Simulation summary

4H-SiC (P63mc) with Ge on 0.781% of the C sites (3.8×10²⁰ cm⁻³), periodic array of neutral dopants, site beside 4 Si (quasi-cubic), at the undoped r2SCAN lattice, site symmetry 3m by r²SCAN (remark: not checked against measurements; another form is close in energy, and other methods may prefer it) => lattice strain along c if the cell were freed 0.216 %, lattice strain perpendicular to c if the cell were freed 0.208 %, linear lattice strain per dopant density 5.57 Å³, theoretical change in the band gap from the dopants' lattice strain alone 0.000 eV